Simulation summary

formula & symmetry & case & theory & remark & result & experiment \\
\hline
WRu3 & I4/mmm & (100) surface, 9.5 Å film & r2SCAN & - & calculated energy band gap 0.00 eV & - \\
Zn$_2$AgLa & Fm$\bar{3}$m, #225 & (110) facet, 12.1 Å thick & HISS & doubtful: it includes the strain energy of another functional's geometry & E$_{surf}$ 0.91 J/m2 & - \\
AgTiZr & I4mm, #107 & (100) facet, 9.3 Å thick & r²SCAN+SOC & - & vacuum work function 3.40 eV & - \\
TiZrN & C2/m, #12 & (010) facet, 4.7 Å thick & PBEsol & - & vacuum work function 3.20 eV & - \\
Hf$_4$S$_4$Se$_3$Te & P3m1, #156 & As-for-S substitution (As$_\text{S}$) (site 1 of 4), 1 out of 12 & r²SCAN+D3(BJ) & - & unit cell dimension a 3.712 Å; unit cell dimension c 24.23 Å; mean distance between the dopant and its 3 nearest neighbours 2.644 Å; relative change in mean atomic volume -1.153 % & - \\
Al$_2$Zr$_3$ & P4$_2$/mnm, #136 & (100) facet, 15.2 Å thick & PBEsol & - & calculated energy band gap 0.00 eV & bulk Al2Zr3 (P42/mnm): band gap 0 eV (metallic, no gap) \\
NiRh$_4$ & R$\bar{3}$m, #166 & - & r2SCAN & without LO-TO splitting & highest optical phonon frequency at Γ 260 cm-1 & - \\
AlGaZnSe$_3$Te & P1, #1 & As-for-Te substitution (As$_\text{Te}$), 1 out of 5 & DD-r²SCANH & - & calculated maximum gap around the Fermi energy 1.684 eV; calculated energy gap between occupied and unoccupied states 1.684 eV; total spin moment m$_s$ of the cell 1 μ_B; max. atomic spin moment m$_s$ 0.440 μ_B & - \\
2H-YCuO2 & P63/mmc & Re substituting for Y, 1 in 8 & HSE12 & - & calculated energy gap between occupied and unoccupied states 1.692 eV; total spin moment m$_s$ of the cell 2 μ_B; max. atomic spin moment m$_s$ 1.904 μ_B & - \\
PbFCl-type europium oxychloride & - & - & HSE06 & - & max. atomic spin moment m$_s$ 5.963 μ_B & - \\
A15 Cr3Rh & Pm-3n & Y substituting for Rh, 25% Y & r²SCAN+SOC & - & D(E) averaged from about 0.4 eV below to about 0.4 eV above E$_F$ 1.129 states/eV per atom & - \\
Cd3S2Te & P3m1 & (11-20) surface, 6.4 Å film & HSE06 & - & calculated direct band gap 2.409 eV & - \\
Al$_2$HgSeTe$_3$ & P1, #1 & - & HSE06 & - & calculated maximum gap around the Fermi energy 1.961 eV; calculated energy gap between occupied and unoccupied states 1.961 eV & - \\
kotulskite (palladium monotelluride) & - & As-for-Te substitution (As$_\text{Te}$), 1 out of 24 & HSE06 & doubtful & D(E) averaged from about 0.4 eV below to about 0.4 eV above E$_F$ 0.340 states/eV per atom & - \\
Na$_2$K$_2$OBr$_2$ & I4/mmm, #139 & - & PBEsol & doubtful: the cell and its end members may not have kept one structure & mixing energy relative to K$_4$OBr$_2$ and Na$_4$OBr$_2$ in the I4/mmm structure 67.31 meV atom⁻¹ & - \\
SnTaHfSe$_6$ & P3m1, #156 & vanadium-for-Ta substitution, 1 out of 4 & PBEsol+DMFT & - & max. long-lived d moment (PM state) 2.582 μ_B; largest instantaneous d-shell magnetic moment 2.849 μ_B & - \\